DFT results

When gaseous C3H6 (name: propene) is calculated with ωB97M-V//ωB97X-D3(BJ), the proportion of C 2p character in the vertically ionised molecular orbital is 90 %, the proportion of H 1s character in the vertically ionised molecular orbital is 7 % and the r_rms (ionized orbital, vertical ionization) is 1.4 Å.
When gaseous Ga(acac)2 (name: bis(acetylacetonato)gallium) is calculated with ωB97M-V//ωB97X-D3(BJ), the proportion of C 2p character in the vertically ionised molecular orbital is 69 %, the proportion of O 2p character in the vertically ionised molecular orbital is 18 %, the proportion of H 1s character in the vertically ionised molecular orbital is 9 % and the r_rms (ionized orbital, vertical ionization) is 2.0 Å.